First-principles data

We ran r²SCAN+rVV10 on SrZrGeO5 (C2/c) and found that its total magnetic moment per atom is 0.0 μB per atom.